A (001)-oriented slab of CsBH4 (~14 Å thick, indexed on the ordered crystal's axes, outermost H replaced by Br) was studied in DFT (PBEsol), where its z_max − z_min of the atomic positions equals 14.23 Å and its nearest-neighbor distance between a substituted site and the rest of the film equals 1.988 Å. Al2Si2O7 (space group C2/m) was studied in r2SCAN+D3(BJ), where its formation energy from the elements equals -3.11 eV atom⁻¹. In the lab, Al2Si2O7 (metakaolinite) shows a formation enthalpy of -792.7 kcal/mol (298 K). HfTi3Mo4C8 (space group P2/m) was studied in DFT (PBEsol), where its density of states within about 0.4 eV of the Fermi energy equals 0.337 states/eV per atom. Within HSE06 hybrid DFT, a (110) slab of Pd2AuCu3 (space group P4/mmm) (4.3 Å thin film) is found to have a density of states within about 0.2 eV of the Fermi energy of 0.204 states/eV per atom. Zn substituting for Al in Sc4InAl2N7 (space group R-3m) (25% Zn) was studied in r2SCAN meta-GGA (remark: doubtful: the moment doesn't fit the electron count, so bands are partly filled on this k-mesh), where its calculated largest Eg near the Fermi energy equals 0.900 eV and its calculated electronic gap between occupied and empty levels equals 0.000 eV. Within HSE06 hybrid DFT, a (001) slab of BaCu2S2 (space group Pnma) (20.4 Å thin film) is found to have a calculated lowest direct bandgap of 1.776 eV. In experiments on bulk BaCu2S2 (α, Pnma), the band gap is 2.3 eV. TaV2Co5 (space group I4/mmm) was studied in TM, where its density of states within about 0.2 eV of the Fermi energy equals 0.944 states/eV per atom. A (101) slab of CaFe2Si2 (space group I4/mmm) (10.8 Å thin film) was studied in HSE06 hybrid DFT, where its vacuum work function equals 4.51 eV. Ni incorporated on the Ti sublattice in tausonite (SrTiO3) (doped with 25% nickel) was studied in HSE06 hybrid DFT, where its a equals 3.852 Å, its average nearest-neighbor distance at the 6-coordinate dopant site equals 1.884 Å and its ΔV/V (per-atom volumes) equals -3.271 %. Within DFT (PBEsol), a (110) slab of Mg2YNi (space group Cmcm) (11.1 Å thin film) is found to have a vacuum work function of 3.56 eV. Within DFT-LDA, Cd incorporated on the In sublattice (4-fold site) in MgZnIn4O8 (space group R3m) (doped with 12.5% cadmium) is found to have a total spin magnetic moment of the cell of 1 Bohr magnetons and a maximum local spin moment of 0.145 Bohr magnetons. Within DFT-LDA, Ag substituting for Al in AlSb (space group F-43m) (1 in 27) (remark: doubtful: it includes the strain energy of another functional's geometry) is found to have a substitution energy E_sub of 1.87 eV. A (110) slab of CaZn2Al2 (space group P4/nmm) (6.2 Å thin film) was studied in DFT-LDA, where its vacuum work function equals 3.93 eV. A neutral Se antisite on the Te site in Sn2Se3Te (space group Pm) (cell size N_atoms = 24) was studied in N12-SX, where its calculated largest Eg near the Fermi energy equals 0.703 eV and its calculated electronic gap between occupied and empty levels equals 0.703 eV. Within r2SCAN meta-GGA, a (010) slab of Ti3Se4 (space group C2/m) (5.2 Å thin film) is found to have an E_surf of 0.68 J/m^2. A (11-20) slab of LaLuO3 (space group P3m1) (5.6 Å thin film) was studied in r2SCAN meta-GGA, where its conduction band minimum below the vacuum level equals 1.16 eV. Within r2SCAN+D3(BJ), Hf2Te3Se (space group Pm) is found to have a mean atomic volume of 29.8 Å^3/atom. A 2D slab of GeBiTe3 (space group P-31m) (4L) was studied in rMS-RPBEl, where its calculated lowest direct bandgap equals 0.692 eV. A 2D slab of BiSbSeTe2 (space group R-3m) (2L) was studied in r2SCAN+D4, where its electron effective mass m* equals 0.10 m_0. A (010) slab of RaMg2S3 (space group Immm) (7.8 Å thin film) was studied in HSE06 hybrid DFT, where its conduction band minimum below the vacuum level equals 2.23 eV. Ca2Rh2Fe2AsP3 (space group C2) was studied in r2SCAN meta-GGA, where its mean atomic volume equals 15.6 Å^3/atom. Within r2SCAN meta-GGA, P substituting for Se in Y4TeSe2 (space group R-3m) (12.5% P) is found to have a density of states within about 0.4 eV of the Fermi energy of 0.570 states/eV per atom. Within mTASK, C substituting for N (5-fold site) in Li4Sr3Ge2N6 (space group C2/m) (1 in 18) is found to have a total spin magnetic moment of the cell of 1 Bohr magnetons and a maximum local spin moment of 0.386 Bohr magnetons. Within DFT (PBEsol), a neutral Ti antisite on the Sr site (site 1 of 2) in Sr3Ti2SnO9 (space group P-3m1) (cell size N_atoms = 30) (remark: doubtful: the cell's symmetry or starting geometry may have kept it from a lower structure) is found to have an average outward breathing displacement of the defect's nearest neighbours of -0.030 Å and a largest atomic shift in the host crystal of 0.739 Å.